V₂TaHfGe₂ [P4mm], neutral Hf vacancy defect, 24-atom cell | r2SCAN | mean outward shift of the defect site's first shell of neighbours -0.120 Å | largest shift of a host atom 0.130 Å
tialite (aluminum titanate), substitutional Pd on the Al site, 25% Pd | TASK | theoretical widest gap near the Fermi level 0.559 eV | theoretical gap between filled and empty levels 0.559 eV
Cu₂AgNi (112̄0) surface [R3̄m], 3.9 Å film | r2SCAN | density of states within about 0.2 eV of the Fermi level 0.527 states/eV per atom | spin polarisation near the Fermi level -40.58 % | largest spin moment on one atom 0.727 μB
zirconium monotelluride [P6̄m2], substitutional W on the Zr site, 1 in 18 | rev-vdW-DF2 (remark: doubtful: it includes the strain energy of another functional's geometry) | substitution energy 4.35 eV